First-principles data

formula & space group & case & measured & theory & result \\
\hline
NbSiC2 & #156 & - & - & DFT (PBEsol) & elastic stiffness c44 28.72 GPa; isotropic Poisson ratio (VRH) 0.353; polycrystalline longitudinal elastic wave velocity v_l 7.699 km/s; transverse acoustic velocity v_T in polycrystalline form 3.671 km/s; Debye temperature derived from elastic moduli 534.8 K \\
AlWMoNi & #216 & - & - & DFT (r2SCAN) & elastic stiffness c44 108.0 GPa; ħω_p (directional average) 4.278 eV; orientationally averaged ρλ figure of merit 9.964 10⁻¹⁶ Ω m²; isotropic Poisson ratio (VRH) 0.348; polycrystalline longitudinal elastic wave velocity v_l 5.502 km/s; transverse acoustic velocity v_T in polycrystalline form 2.655 km/s \\
ZnO & F-43m & at 10 GPa & ZnO (P63mc) at ambient pressure: Poisson's ratio 0.34, longitudinal speed of sound 6.4 km/s (300 K); ZnO (wurtzite, P63mc) at ambient pressure: Debye temperature 400 K (300 K); ZnO (zincite, P63mc) at ambient pressure: transverse speed of sound 2.95 km/s & DFT (PBEsol) & elastic stiffness c44 51.80 GPa; isotropic Poisson ratio (VRH) 0.427; polycrystalline longitudinal elastic wave velocity v_l 6.140 km/s; transverse acoustic velocity v_T in polycrystalline form 2.197 km/s; Debye temperature derived from elastic moduli 333.1 K \\
VAs & #194 & - & - & PET-OMAD-S (machine-learned potential) & elastic stiffness c44 182.2 GPa; isotropic Poisson ratio (VRH) 0.226; polycrystalline longitudinal elastic wave velocity v_l 6.235 km/s; transverse acoustic velocity v_T in polycrystalline form 3.708 km/s; Debye temperature derived from elastic moduli 499.2 K \\
AgLi & #141 & - & - & PET-OMAD-S (machine-learned potential) & elastic stiffness c44 36.85 GPa; isotropic Poisson ratio (VRH) 0.312; polycrystalline longitudinal elastic wave velocity v_l 3.626 km/s; transverse acoustic velocity v_T in polycrystalline form 1.894 km/s; Debye temperature derived from elastic moduli 253.0 K \\
MgGeSe3 & #148 & - & - & PET-OMAD-S (machine-learned potential) & elastic stiffness c44 18.63 GPa; isotropic Poisson ratio (VRH) 0.339; polycrystalline longitudinal elastic wave velocity v_l 4.247 km/s; transverse acoustic velocity v_T in polycrystalline form 2.097 km/s; Debye temperature derived from elastic moduli 249.5 K \\
AuAg2Sn & #187 & - & - & MACE-MPA-0 (machine-learned potential) & elastic stiffness c44 13.65 GPa; isotropic Poisson ratio (VRH) 0.410; polycrystalline longitudinal elastic wave velocity v_l 2.753 km/s; transverse acoustic velocity v_T in polycrystalline form 1.077 km/s; Debye temperature derived from elastic moduli 133.4 K \\
Ag2CuAl & P3m1 & - & - & EAM (force field) & elastic stiffness c44 24.60 GPa; isotropic Poisson ratio (VRH) 0.364; polycrystalline longitudinal elastic wave velocity v_l 4.298 km/s; transverse acoustic velocity v_T in polycrystalline form 1.985 km/s; Debye temperature derived from elastic moduli 265.2 K \\
ScSe & #225 & same cell size and shape as ScS & - & AM05 & elastic stiffness c44 24.78 GPa; isotropic Poisson ratio (VRH) 0.326 \\
CaZn3O4 & #215 & - & - & DFT (PBEsol) & elastic stiffness c44 40.63 GPa; isotropic Poisson ratio (VRH) 0.397; polycrystalline longitudinal elastic wave velocity v_l 5.812 km/s; transverse acoustic velocity v_T in polycrystalline form 2.404 km/s; Debye temperature derived from elastic moduli 345.2 K \\
scheelite-type SrWO4 & - & - & - & PET-OMAD-S (machine-learned potential) & elastic stiffness c44 29.81 GPa; maximum phonon frequency at Γ (simulation cell) 905.5 cm⁻¹; isotropic Poisson ratio (VRH) 0.310; polycrystalline longitudinal elastic wave velocity v_l 4.136 km/s; transverse acoustic velocity v_T in polycrystalline form 2.168 km/s; Debye temperature derived from elastic moduli 296.6 K \\
wurtzite CdSe & P63mc & at 1 GPa & CdSe (P63mc) at ambient pressure: C44 13.2 GPa, Poisson's ratio 0.37, longitudinal speed of sound 3.86 km/s (300 K), Debye temperature 180 K; CdSe (hexagonal, class 6mm, P63mc) at ambient pressure: transverse speed of sound 1540 m/s (piezoelectrically stiffened shear mode v4D) & PET-OMAD-S (machine-learned potential) & elastic stiffness c44 11.73 GPa; isotropic Poisson ratio (VRH) 0.389; polycrystalline longitudinal elastic wave velocity v_l 3.582 km/s; transverse acoustic velocity v_T in polycrystalline form 1.526 km/s; Debye temperature derived from elastic moduli 169.9 K \\
Al2PAs & #166 & - & - & GFN1-xTB (tight binding) & elastic stiffness c44 54.28 GPa; isotropic Poisson ratio (VRH) 0.309; polycrystalline longitudinal elastic wave velocity v_l 5.935 km/s; transverse acoustic velocity v_T in polycrystalline form 3.118 km/s; Debye temperature derived from elastic moduli 405.3 K \\
W2Al3 & #139 & - & - & PET-OMat-S (machine-learned potential) & elastic stiffness c44 89.50 GPa; isotropic Poisson ratio (VRH) 0.326 \\
tetragonal AgInS2 & - & - & Debye temperature 201 K (chalcopyrite) & PET-OMAD-S (machine-learned potential) & elastic stiffness c44 22.41 GPa; isotropic Poisson ratio (VRH) 0.383; polycrystalline longitudinal elastic wave velocity v_l 4.036 km/s; transverse acoustic velocity v_T in polycrystalline form 1.758 km/s; Debye temperature derived from elastic moduli 205.2 K \\
AlBNP & R3m & - & - & PET-OMAD-S (machine-learned potential) & elastic stiffness c44 69.84 GPa; isotropic Poisson ratio (VRH) 0.247; polycrystalline longitudinal elastic wave velocity v_l 9.998 km/s; transverse acoustic velocity v_T in polycrystalline form 5.797 km/s; Debye temperature derived from elastic moduli 850.9 K \\